{"compound": "Cs2NaInBr6", "space_group": "Fm-3m", "system": "neutral O interstitial, 30-atom cell", "method": "r²SCAN", "maximum change in position of a host atom [Å]": 0.966}
{"compound": "monoclinic In2Ga4As5Sb", "space_group": "C2", "system": "neutral As_i center, simulation box of 24 atoms", "method": "r²SCAN", "maximum change in position of a host atom [Å]": 1.129}